Calculated properties

We ran revPBE+U+D4 on trigonal Mg2 O3 Zn1 (P-3m1) and found that its computed electronic band gap is 2.58 eV.

When Ca2AsCl (P3m1) is calculated with GW (G₀W₀@PBE), the computed electronic band gap is 2.56 eV.